Simulation summary

With HSE06, we obtain for rubidium selenide (Pnma, #62) a calculated E_gap of 2.74 eV.